Computed values

* heavily doped SiGe (F-43m) with 3.12% substitution of Si by In ([In] = 7.3×10²⁰ cm⁻³), ordered alloy, periodic array of neutral dopants, at the undoped r2SCAN lattice, no spin-orbit coupling: TASK on r2SCAN geometries (remark: not checked against measurements) dopant scattering potential for holes (rms matrix element times cell volume, between states 0.57 Å⁻¹ apart and 0.34 eV from the band edge) 120 eV Å³
* 3C-SiC (space group F-43m) with 0.926% of the Si atoms replaced by Ga (4.5×10²⁰ cm⁻³), periodic array of neutral dopants, at the undoped r2SCAN lattice, no spin-orbit coupling: LAK on r2SCAN geometries (remark: not checked against measurements) dopant scattering potential for holes (rms matrix element times cell volume, between states 0.48 Å⁻¹ apart and 0.05 eV from the band edge) 77 eV Å³
* Zn-substituted GaAs (F-43m, Ga-site dopant fraction 6.25%, dopant concentration 1.4×10²¹ cm⁻³), periodic array of neutral dopants, at the undoped r2SCAN lattice, no spin-orbit coupling: TASK on r2SCAN geometries (remark: not checked against measurements) dopant scattering potential for holes (rms matrix element times cell volume, between states 0.78 Å⁻¹ apart and 0.29 eV from the band edge) 66 eV Å³
* 3C-SiC (F-43m) with Al on 1.56% of the C sites (7.6×10²⁰ cm⁻³), periodic array of neutral dopants, at the undoped r2SCAN lattice, no spin-orbit coupling: r2SCAN (remark: not checked against measurements) dopant scattering potential for holes (rms matrix element times cell volume, between states 0.62 Å⁻¹ apart and 0.14 eV from the band edge) 24 eV Å³
* substitutional Si_(1−x)Ga_x (Fd-3m, x = 3.12%, [Ga] = 1.5×10²¹ cm⁻³), periodic array of neutral dopants, at the undoped r2SCAN lattice, no spin-orbit coupling: TASK on r2SCAN geometries (remark: not checked against measurements) dopant scattering potential for holes (rms matrix element times cell volume, between states 0.82 Å⁻¹ apart and 0.32 eV from the band edge) 110 eV Å³